{"compound": "Cs4LiSiO4", "space_group": "P-4", "system": "(120) surface", "method": "DFT-PBE", "work function [eV]": 1.5}
{"compound": "tetragonal ErPt2Si2(1 0 0)", "space_group": "I4/mmm", "method": "DFT-r2SCAN", "work function [eV]": 4.6}
{"compound": "cubic LuRhPo(1 1 0)", "space_group": "F-43m", "method": "r²SCAN+rVV10", "work function [eV]": 3.6}
{"compound": "tetragonal NaNi2P2(0 0 1)", "space_group": "I4/mmm", "system": "no spin", "method": "DFT-PBE", "work function [eV]": 2.5}